DFT results

MACE-MPA-0 (machine-learned potential) gives Mg3WN4 (magnesium tungsten nitride) in C2/m (remark: without LO-TO splitting) a highest-frequency Γ mode without LO–TO splitting of 820 cm⁻¹.